GGA-PBEsol predicts that CrFe4 in C2/m (uniaxial strain ε = +1.2% along [001]) (remark: doubtful) has a mean atomic volume of 11.0 A^3/atom.